Simulation summary

PBEsol predicts that AlSn$_{3}$Ta$_{2}$ [Fmm2, #42] has a formation energy of 0.02 eV per atom.
PET-OMAD-S+D3(BJ) (machine-learned potential) gives GaInS$_{3}$TeZn [P1, #1] a formation energy of -0.63 eV per atom.